| compound | system | theory | remark | result |
|---|---|---|---|---|
| dissociation step *CCHCHC(C)CHC → *CCHCHCCHC + *C on the (111) facet of Ir | - | harmonic transition-state theory on RPBE//rev-vdW-DF2 | the saddle is mainly another motion than the bond's breaking | log10 k$_{fwd}$ (s⁻¹) at 200 °C -3.8; log10 k$_{fwd}$ (s⁻¹) at 300 °C -0.9; log10 k$_{fwd}$ (s⁻¹) at 400 °C 1.2; log10 k$_{b}$ (s⁻¹ per site, unit coverages) at 300 °C -1.1 |
| reaction Cu(iPr-amd)* + O* → Cu* + CH3CH(CH3)NC(CH3)(O)NCH(CH3)CH3* on Cu(111) | iPr-amd: N,N'-diisopropylacetamidinate | harmonic transition-state theory on r2SCAN+rVV10//rev-vdW-DF2 | the same calculation in rev-vdW-DF2 missed its lab check on barriers | common logarithm of the rate constant of the forward reaction in s⁻¹ per site, at 200 °C and unit coverages -5.8; common logarithm of the rate constant of the forward reaction in s⁻¹ per site, at 300 °C and unit coverages -2.7; common logarithm of the rate constant of the forward reaction in s⁻¹ per site, at 400 °C and unit coverages -0.5; log10 k$_{b}$ (s⁻¹ per site, unit coverages) at 300 °C 11.8 |
| surface step MoOCl$_{4}$* + Al* → MoOCl$_{3}$* + AlCl* on the (110) face of molybdenum | - | harmonic transition-state theory on r2SCAN+rVV10//rev-vdW-DF2 | the same calculation in rev-vdW-DF2 missed its lab check on barriers; the barrier may be too low, as DFT didn't follow the whole path; no saddle was found on the path | common logarithm of the rate constant of the forward reaction in s⁻¹ per site, at 200 °C and unit coverages 11.1; common logarithm of the rate constant of the forward reaction in s⁻¹ per site, at 300 °C and unit coverages 11.5; common logarithm of the rate constant of the forward reaction in s⁻¹ per site, at 400 °C and unit coverages 11.8; log10 k$_{b}$ (s⁻¹ per site, unit coverages) at 300 °C 4.4 |
| reaction Ru(dmbd)(CO)3* → Ru(dmbd)(CO)2* + CO* on Ru(0001) precovered with 3.8 NH per nm² | 1.59 nm² cell, dmbd: 2,3-dimethylbutadiene | harmonic transition-state theory on optB88-vdW//rev-vdW-DF2 | the same calculation in rev-vdW-DF2 missed its lab check on clean surfaces' barriers; may be too fast, as any rise to the separated fragments isn't counted | log10 k$_{fwd}$ (s⁻¹) at 200 °C 10.8; log10 k$_{fwd}$ (s⁻¹) at 300 °C 11.2; log10 k$_{fwd}$ (s⁻¹) at 400 °C 11.5; log10 of the reactive sticking probability at 300 °C, assuming no blocking by the layer 0.0 |
| dissociation of adsorbed Si$_{2}$H$_{6}$ into adsorbed SiH$_{3}$SiH$_{2}$ and H on Cl-precovered Rh(111) (6.0 Cl atoms per nm²) | 1.01 nm² cell | harmonic transition-state theory on optB88-vdW//rev-vdW-DF2 | the same calculation in rev-vdW-DF2 missed its lab check on clean surfaces' barriers; it may split as it lands; the saddle has no imaginary mode on a rigid slab; the saddle is mainly another motion than the bond's breaking | log10 k$_{fwd}$ (s⁻¹) at 200 °C 11.6; log10 k$_{fwd}$ (s⁻¹) at 300 °C 11.6; log10 k$_{fwd}$ (s⁻¹) at 400 °C 11.6 |
| the reaction CH2C(O)CHC(CH2)O* → CH2C(O)CHC(CH)O* + H* on Pt(111) | - | harmonic transition-state theory on r2SCAN+rVV10//rev-vdW-DF2 | the same calculation in rev-vdW-DF2 missed its lab check on barriers | log10 k$_{fwd}$ (s⁻¹) at 200 °C 4.7; log10 k$_{fwd}$ (s⁻¹) at 300 °C 6.2; log10 k$_{fwd}$ (s⁻¹) at 400 °C 7.4; log10 k$_{b}$ (s⁻¹ per site, unit coverages) at 300 °C 5.9 |
| the reaction Al(CH3)2(Cp)* → Al(CH3)2* + (Cp)* on Al/Rh-terminated RhAl(110) | - | harmonic transition-state theory on optB88-vdW//rev-vdW-DF2 | the same calculation in rev-vdW-DF2 missed its lab check on barriers; only an estimate, as no saddle converged | log10 k$_{fwd}$ (s⁻¹) at 200 °C 12.1; log10 k$_{fwd}$ (s⁻¹) at 300 °C 12.4; log10 k$_{fwd}$ (s⁻¹) at 400 °C 12.6; log10 k$_{b}$ (s⁻¹ per site, unit coverages) at 300 °C 10.9; log10 of the reaction probability per incident gas molecule at 300 °C 0.0 |
| surface step CoCl$_{2}$* + SiCl$_{3}$* → CoCl* + SiCl$_{4}$* on the silicon-terminated (111) face of CoSi$_{2}$ | - | harmonic transition-state theory on optB88-vdW//rev-vdW-DF2 | the same calculation in rev-vdW-DF2 missed its lab check on barriers; further bonds break past the saddle | common logarithm of the rate constant of the forward reaction in s⁻¹ per site, at 200 °C and unit coverages 1.6; common logarithm of the rate constant of the forward reaction in s⁻¹ per site, at 300 °C and unit coverages 3.6; common logarithm of the rate constant of the forward reaction in s⁻¹ per site, at 400 °C and unit coverages 4.9; log10 k$_{b}$ (s⁻¹ per site, unit coverages) at 300 °C 9.4 |
| the reaction W(CH3C(CH2)(CH3)N)* → W* + CH3C(CH2)(CH3)N* on Si-terminated tetragonal WSi2(112) | - | harmonic transition-state theory on optB88-vdW//rev-vdW-DF2 | the same calculation in rev-vdW-DF2 missed its lab check on barriers; the saddle has no imaginary mode on a rigid slab; the barrier may be too low, as DFT didn't follow the whole path; a much lower path may exist; an earlier saddle may be higher | log10 k$_{fwd}$ (s⁻¹) at 200 °C -4.4; log10 k$_{fwd}$ (s⁻¹) at 300 °C -1.5; log10 k$_{fwd}$ (s⁻¹) at 400 °C 0.5; log10 k$_{b}$ (s⁻¹ per site, unit coverages) at 300 °C 3.6 |
| the reaction SiF2N(CH3)2* → N(CH3)2* + SiF2* on Si-terminated tetragonal MoSi2(112) | - | harmonic transition-state theory on rev-vdW-DF2 | this method missed its lab check on barriers | log10 k$_{fwd}$ (s⁻¹) at 200 °C 5.8; log10 k$_{fwd}$ (s⁻¹) at 300 °C 7.1; log10 k$_{fwd}$ (s⁻¹) at 400 °C 8.0; log10 k$_{b}$ (s⁻¹ per site, unit coverages) at 300 °C 9.5 |
| the reaction CH3CH(C)NCHC* → CH3C(C)NCHC* + H* on Ni(111) | - | harmonic transition-state theory on r2SCAN+rVV10//rev-vdW-DF2 | the same calculation in rev-vdW-DF2 missed its lab check on barriers | log10 k$_{fwd}$ (s⁻¹) at 200 °C 9.6; log10 k$_{fwd}$ (s⁻¹) at 300 °C 10.2; log10 k$_{fwd}$ (s⁻¹) at 400 °C 10.7; log10 k$_{b}$ (s⁻¹ per site, unit coverages) at 300 °C 3.6 |
| CH$_{3}$NCCH(a) → CH$_{3}$N(a) + CHC(a) at the Al-terminated RuAl(100) surface | - | harmonic transition-state theory on RPBE//rev-vdW-DF2 | - | log10 k$_{fwd}$ (s⁻¹) at 200 °C 0.8; log10 k$_{fwd}$ (s⁻¹) at 300 °C 3.0; log10 k$_{fwd}$ (s⁻¹) at 400 °C 4.6; log10 k$_{b}$ (s⁻¹ per site, unit coverages) at 300 °C 7.6 |
| the reaction AlCpCl* → AlCl* + (Cp)* on Al-terminated Al3Ti(110) | - | harmonic transition-state theory on optB88-vdW//rev-vdW-DF2 | the same calculation in rev-vdW-DF2 missed its lab check on barriers | log10 k$_{fwd}$ (s⁻¹) at 200 °C 6.9; log10 k$_{fwd}$ (s⁻¹) at 300 °C 8.0; log10 k$_{fwd}$ (s⁻¹) at 400 °C 8.7; log10 k$_{b}$ (s⁻¹ per site, unit coverages) at 300 °C 10.4 |
| cyclo[CH(SiI$_{2}$)CHCHCHCH]* -> (Cp)* + SiI$_{2}$* on Si-terminated Mo$_{3}$Si(110) | - | harmonic transition-state theory on RPBE//rev-vdW-DF2 | the barrier may be too low, as DFT didn't follow the whole path; the barrier may be far too high, as the path may not begin at the reactant's lowest pose | log10 k$_{fwd}$ (s⁻¹) at 200 °C 4.0; log10 k$_{fwd}$ (s⁻¹) at 300 °C 5.7; log10 k$_{fwd}$ (s⁻¹) at 400 °C 6.9; log10 k$_{b}$ (s⁻¹ per site, unit coverages) at 300 °C 4.4 |
| cyclo[CH$_{2}$CH$_{2}$CH$_{2}$CH$_{2}$CH$_{2}$CH]_ads → cyclo[CH$_{2}$CH$_{2}$CH$_{2}$CH$_{2}$CHCH]_ads + H_ads at the N/Ti-terminated TiN(100) surface | - | harmonic transition-state theory on optB88-vdW//rev-vdW-DF2 | the same calculation in rev-vdW-DF2 missed its lab check on barriers | log10 k$_{fwd}$ (s⁻¹) at 200 °C 2.6; log10 k$_{fwd}$ (s⁻¹) at 300 °C 4.5; log10 k$_{fwd}$ (s⁻¹) at 400 °C 5.8; log10 k$_{b}$ (s⁻¹ per site, unit coverages) at 300 °C 7.5 |
| CHOH* → HCO* + H* on W(110) | - | harmonic transition-state theory on r2SCAN+rVV10//rev-vdW-DF2 | the same calculation in rev-vdW-DF2 missed its lab check on barriers | log10 k$_{fwd}$ (s⁻¹) at 200 °C 7.2; log10 k$_{fwd}$ (s⁻¹) at 300 °C 8.3; log10 k$_{fwd}$ (s⁻¹) at 400 °C 9.0; log10 k$_{b}$ (s⁻¹ per site, unit coverages) at 300 °C -7.1 |
| surface decomposition of SiH$_{3}$* to SiH$_{2}$* + H* on the Si termination of TiSi$_{2}$(111) in the C54 phase | - | harmonic transition-state theory on RPBE//rev-vdW-DF2 | - | log10 k$_{fwd}$ (s⁻¹) at 200 °C 11.4; log10 k$_{fwd}$ (s⁻¹) at 300 °C 11.7; log10 k$_{fwd}$ (s⁻¹) at 400 °C 11.9; log10 k$_{b}$ (s⁻¹ per site, unit coverages) at 300 °C 10.4 |
| the reaction Al(C2H5)2* + ScBr3* → Al(C2H5)2Br* + ScBr2* on Al/Sc-terminated Al3Sc(111) | - | harmonic transition-state theory on RPBE//rev-vdW-DF2 | - | common logarithm of the rate constant of the forward reaction in s⁻¹ per site, at 200 °C and unit coverages -1.4; common logarithm of the rate constant of the forward reaction in s⁻¹ per site, at 300 °C and unit coverages 1.0; common logarithm of the rate constant of the forward reaction in s⁻¹ per site, at 400 °C and unit coverages 2.7; log10 k$_{b}$ (s⁻¹ per site, unit coverages) at 300 °C 8.0 |
| reaction Al(CH3CH(CH2)CH3)2(N(CH3)2)* → Al(CH3CH(CH2)CH3)(N(CH3)2)* + CH3CH(CH2)CH3* on Al-terminated γ-TiAl(110) | - | harmonic transition-state theory on rev-vdW-DF2 | this method missed its lab check on barriers | log10 k$_{fwd}$ (s⁻¹) at 200 °C 11.8; log10 k$_{fwd}$ (s⁻¹) at 300 °C 12.0; log10 k$_{fwd}$ (s⁻¹) at 400 °C 12.0; log10 k$_{b}$ (s⁻¹ per site, unit coverages) at 300 °C 7.9; log10 of the reaction probability per incident gas molecule at 300 °C 0.0 |
| reaction MoH(NH3)Cp2* → MoH(NH2)Cp2* + H* on Mo/N-terminated β-Mo2N(001) | - | harmonic transition-state theory on optB88-vdW//rev-vdW-DF2 | the same calculation in rev-vdW-DF2 missed its lab check on barriers | log10 k$_{fwd}$ (s⁻¹) at 200 °C 0.6; log10 k$_{fwd}$ (s⁻¹) at 300 °C 2.6; log10 k$_{fwd}$ (s⁻¹) at 400 °C 4.0; log10 k$_{b}$ (s⁻¹ per site, unit coverages) at 300 °C -5.1 |
| surface step CH$_{3}$CH(CH$_{2}$)NC(CH$_{3}$)O* + O* → CH$_{3}$CH(CH)NC(CH$_{3}$)O* + OH* on the (0001) face of cobalt | - | harmonic transition-state theory on rev-vdW-DF2 | this method missed its lab check on barriers | common logarithm of the rate constant of the forward reaction in s⁻¹ per site, at 200 °C and unit coverages 2.8; common logarithm of the rate constant of the forward reaction in s⁻¹ per site, at 300 °C and unit coverages 4.7; common logarithm of the rate constant of the forward reaction in s⁻¹ per site, at 400 °C and unit coverages 6.0; log10 k$_{b}$ (s⁻¹ per site, unit coverages) at 300 °C 5.4 |
| bond scission in SiCl2CH3* yielding SiClCH3* + Cl* on Si-terminated TiSi(210) (axes chosen so that b < c < a) | - | harmonic transition-state theory on r2SCAN+rVV10//rev-vdW-DF2 | the same calculation in rev-vdW-DF2 missed its lab check on barriers | log10 k$_{fwd}$ (s⁻¹) at 200 °C 11.4; log10 k$_{fwd}$ (s⁻¹) at 300 °C 11.7; log10 k$_{fwd}$ (s⁻¹) at 400 °C 11.9; log10 k$_{b}$ (s⁻¹ per site, unit coverages) at 300 °C 11.4 |
| splitting of adsorbed Ta(NH$_{3}$)Br$_{3}$ into adsorbed Ta(NH$_{3}$)Br$_{2}$ and one bromine adatom on the nitrogen-terminated (10-11) plane of epsilon-phase TaN | - | harmonic transition-state theory on optB88-vdW//rev-vdW-DF2 | the same calculation in rev-vdW-DF2 missed its lab check on barriers | log10 k$_{fwd}$ (s⁻¹) at 200 °C 11.4; log10 k$_{fwd}$ (s⁻¹) at 300 °C 11.7; log10 k$_{fwd}$ (s⁻¹) at 400 °C 11.9; log10 k$_{b}$ (s⁻¹ per site, unit coverages) at 300 °C 6.9 |
| the reaction AlH(CH2CHCH2)* → Al(CH2CHCH2)* + H* on Al/Ni-terminated NiAl(110) | - | harmonic transition-state theory on RPBE//rev-vdW-DF2 | - | log10 k$_{fwd}$ (s⁻¹) at 200 °C 12.5; log10 k$_{fwd}$ (s⁻¹) at 300 °C 12.7; log10 k$_{fwd}$ (s⁻¹) at 400 °C 12.7; log10 k$_{b}$ (s⁻¹ per site, unit coverages) at 300 °C 11.5 |